Simulation summary

compound	symmetry	method	isotropic Eliashberg Tc [K]	measured
ThCoP	I41md	isotropic Eliashberg theory in PBEsol	0.5	-
thorium hexaboride	Pm-3m	isotropic Eliashberg theory in PBEsol	0.0	superconducting temperature 0.74 K (CaB6 type)
Tc3Al	P63/mmc	isotropic Eliashberg theory in PBEsol	14.8	-
NaRa7Pt	I4mm	isotropic Eliashberg theory in PBEsol	0.0	-